Calculated properties

When NaMg₂AlSe₃S in Cm is calculated with HSE06, the energy of mixing from NaMg2AlS4 and NaMg2AlSe4 in the I-42m structure is 2.529 meV/atom.